Calculated properties

Calculations on interstitial H paired with a single vacancy in cubic silver (Ag) (Fm3̄m) with DFT (PBEsol) (remark: not checked against measurements) yield a formation energy relative to that of H's most stable site of 0.83 eV.